Q: What does transition-state theory on r2SCAN+rVV10 give for HfCl4 adsorbed on a full inhibitor layer of 3-hexyne (bound by hexyne + H* → C6H11*; 3.1 per nm²), less one molecule per cell, on TiN(111) with a full monolayer of O at the next-layer N lattice sites and 1/3 ML H bonded to O (1.62 nm² cell) (remark: not checked against measurements; with estimated vibrations)?
A: The Arrhenius parameter Ea of molecular desorption at 250 °C is 0.45 eV, the log10 of the pre-exponential for desorption of the adsorbed molecule without reaction, in s⁻¹, at 250 °C is 16.5, the log10 k_des (k_des in s⁻¹) for desorption of the intact molecule at 150 °C is 11.0, the log10 k_des (k_des in s⁻¹) for desorption of the intact molecule at 250 °C is 12.1 and the log10 k_des (k_des in s⁻¹) for desorption of the intact molecule at 350 °C is 12.8.

Task: estimate the transition-state theory on rev-vdW-DF2//r2SCAN+rVV10 result for H2O adsorbed on a full inhibitor layer of butyl(dimethylamino)dimethylsilane (bound by SiMe2(nBu)(NMe2) → SiC8H20N* + ½ H2; 1.3 per nm²) on bare Cu(111) slab (1.48 nm² cell, gas at 10 Pa) (remark: r2SCAN+rVV10 missed its lab check on layers' densities and losses).
Answer: common logarithm of the fraction of sites occupied by the intact molecule at equilibrium at 250 °C, disregarding reactions -6.4

Task: estimate the transition-state theory on HSE06-D3(BJ)//r2SCAN+rVV10 result for the reaction Si-H* + Hf(MeCp)2Me(OMe) → Si-Hf(MeCp)2(OMe)* + CH4 (Hf(MeCp)2Me(OMe) = methoxo(methyl)bis(methylcyclopentadienyl)hafnium) on low-cristobalite SiO2(101) carrying 4.9 Si-H moieties per nm² (1.63 nm² cell, gas at 10 Pa) (remark: r2SCAN+rVV10 missed its lab check on sticking probabilities; with estimated vibrations).
Answer: log10(r_net / s⁻¹) per site at 150 °C, competing reactions neglected -17.0, log10(r_net / s⁻¹) per site at 250 °C, competing reactions neglected -14.6, log10(r_net / s⁻¹) per site at 350 °C, competing reactions neglected -12.9 and log10(r_net / s⁻¹) per site at 450 °C, competing reactions neglected -11.7

Task: estimate the transition-state theory on rev-vdW-DF2//r2SCAN+rVV10 result for tetrakis(dimethylamido)titanium adsorbed on disordered RuO2 on Ru(0001) with an OH density of 3.8 nm⁻² (ruthenium native-oxide model) (1.57 nm² cell, gas at 10 Pa) (remark: not checked against measurements; includes a change of the surface's moments; includes a rearrangement of the surface; its electronic state is in doubt; one patch of a glass that a learned potential made).
Answer: common logarithm of the fraction of sites occupied by the intact molecule at equilibrium at 250 °C, disregarding reactions 0.0

Q: What does transition-state theory on rev-vdW-DF2//r2SCAN+rVV10 give for tetrakis(ethylmethylamido)hafnium adsorbed on amorphous HfO2 with 6.7×10¹⁴ OH/cm² (1.19 nm² cell, gas at 10 Pa) (remark: not checked against measurements; crowded by its periodic images; includes a rearrangement of the surface; one patch of a glass that a learned potential made)?
A: The common logarithm of the fraction of sites occupied by the intact molecule at equilibrium at 250 °C, disregarding reactions is -3.0.

Q: What does transition-state theory on optB88-vdW//r2SCAN+rVV10 give for the reaction N-H* + Hf(NMe2)4 → N-Hf(NMe2)3* + HNMe2 (Hf(NMe2)4 = tetrakis(dimethylamido)hafnium) on β-Si3N4(0001) with 6.0 Si-H/nm² and 6.0 NH/nm² (1.50 nm² cell, gas at 10 Pa) (remark: r2SCAN+rVV10 missed its lab check on sticking probabilities)?
A: The log10(r_net / s⁻¹) per site at 150 °C, competing reactions neglected is -9.9, the log10(r_net / s⁻¹) per site at 250 °C, competing reactions neglected is -9.4, the log10(r_net / s⁻¹) per site at 350 °C, competing reactions neglected is -9.0 and the log10(r_net / s⁻¹) per site at 450 °C, competing reactions neglected is -8.7.

Task: estimate the optB88-vdW//r2SCAN+rVV10 result for the reaction C6H18NSi2* + H2 → SiMe3(NHSiMe3) + H* at a full inhibitor layer of hexamethyldisilazane (bound by SiMe3(NHSiMe3) → Si2C6H18N* + ½ H2; 1.9 per nm²) on bare Ru(0001) slab (1.57 nm² cell) (remark: r2SCAN+rVV10 missed its lab check on layers' densities and losses; a barrierless path may exist; a higher saddle may lie on the way).
Answer: ETS − E(separated reactants) 0.29 eV and maximum activation energy from any minimum along the reaction path 1.17 eV

Q: What does optB88-vdW//r2SCAN+rVV10 give for tetrakis(ethylmethylamido)hafnium adsorbed on a full inhibitor layer of butanethiol (bound by BuSH → C4H9S* + ½ H2; 6.1 per nm²), less one molecule per cell, on bare W(110) slab (1.48 nm² cell) (remark: not checked against measurements; the reference layer relaxed to a lower form)?
A: The adsorption energy for molecular (undissociated) adsorption, negative if favorable is -0.97 eV.

Q: What does optB88-vdW//r2SCAN+rVV10 give for the reaction Co(CO)3(NO) → Co(CO)2(NO)* + CO* on bare Co(0001) slab (0.84 nm² cell) (remark: not checked against measurements)?
A: The energy change of reaction from isolated reactants to adsorbed products is -2.52 eV.

Task: estimate the transition-state theory on HSE06-D3(BJ)//r2SCAN+rVV10 result for the reaction MoH(MeCp)(CO)(NO)* + H2 → MoH2(CO)(NO)* + MeCpH on Si(100)-(2×1), with one H on each dimer atom, carrying the product of Mo(MeCp)(CO)2(NO) → Mo(MeCp)(CO)(NO)* + CO (1.18 nm² cell, gas at 10 Pa) (remark: not checked against measurements; other bonds change too).
Answer: Ea for desorption of the gaseous product (Arrhenius, 250 °C) 1.51 eV and common logarithm of k_des in s⁻¹ for the volatile product at 250 °C 3.5

Task: estimate the transition-state theory on rev-vdW-DF2//r2SCAN+rVV10 result for the reaction O-H* + HfCp2Me2 → O-Hf(C5H5)Me2* + CpH (HfCp2Me2 = bis(cyclopentadienyl)dimethylhafnium) on w-CoO(0001) with a bridging OH density of 5.7 × 10¹⁴ cm⁻² (Co native oxide model) (1.40 nm² cell, gas at 10 Pa) (remark: this method missed its lab check on sticking probabilities; a lower path may exist; this method nearly closes the oxide's gap; with estimated vibrations).
Answer: log10 of the forward rate constant from the adsorbed state (s⁻¹) at 250 °C 2.9

Task: estimate the optB88-vdW//r2SCAN+rVV10 result for the reaction MoF6 → MoF5* + F* at a full inhibitor layer of acetylacetone (enol) (bound by Hacac → C5H7O2* + ½ H2; 3.3 per nm²) on bare Mo(110) slab (1.54 nm² cell) (remark: not checked against measurements; a product has no bond to the surface, and might desorb).
Answer: energy change of reaction from isolated reactants to adsorbed products -1.38 eV

Task: estimate the transition-state theory on r2SCAN+rVV10 result for the reaction O-H* + RuO4 → O-RuO3(OH)* on OH-terminated hexagonal La2O3(0001) at a coverage of 10.0 OH nm⁻² (1.20 nm² cell, gas at 10 Pa) (remark: this method missed its lab check on sticking probabilities; an electron probably moves on adsorption; its electronic state is in doubt; the slab has a lower form; the surface has many forms, and lower ones may exist; with estimated vibrations).
Answer: log₁₀ of the Arrhenius prefactor for the surface reaction starting from the adsorbed state, in s⁻¹, at 250 °C 11.7 and log10 of the forward rate constant from the adsorbed state (s⁻¹) at 250 °C 7.4

Q: What does transition-state theory on optB88-vdW//r2SCAN+rVV10 give for the reaction Ge-H* + Ru(tmm)(CO)3 → Ge-Ru(CO)3(tmm·H)* (Ru(tmm)(CO)3 = tricarbonyl(trimethylenemethane)ruthenium) at a full inhibitor layer of (dimethylamino)trimethylsilane (bound by SiMe3(NMe2) + H* → SiC3H9* + C2H7N; 3.3 per nm²), less one molecule per cell, on Si0.5Ge0.5(100) with Si–Ge dimers each carrying OH on the Si and H on the Ge, the OH alternating sides along the row (1.22 nm² cell, gas at 10 Pa) (remark: not checked against measurements; from a constrained structure, not a true saddle; one random arrangement of the alloy; with estimated vibrations)?
A: The log10 of the forward rate constant from the adsorbed state (s⁻¹) at 250 °C is -1.0.